NbSe₂ (0001) on a ZrCl₂ (0001) substrate / r²SCAN+rVV10 / closest atomic contact across the interface: 3.65 angstrom / interface dipole potential step ΔV: 1.55 eV